Calculated properties

BaMn2Al9 (P6/mmm, no. 191), tin replacing aluminum (2-fold site), doped with 11.1% tin by optB88-vdW → density of states within about 0.4 eV of the Fermi level 0.493 states/eV per atom, spin polarisation near the Fermi level -30.71 %, net spin moment of the cell 2.221 μB, largest spin moment on one atom 1.170 μB
Ti2NbAl3 (Cmmm, no. 65), zinc replacing aluminum (next to 4 Al, 2 Nb and 6 Ti), substitution level 1/18 by r2SCAN+SOC → density of states within about 0.4 eV of the Fermi level 0.640 states/eV per atom
Ti4CO (I4_1md, no. 109) by r2SCAN → density of states within about 0.4 eV of the Fermi level 0.479 states/eV per atom
YRhBi2 (C2/m, no. 12), gold replacing rhodium, substitution level 1/8 by PBEsol → density of states within about 0.4 eV of the Fermi level 0.641 states/eV per atom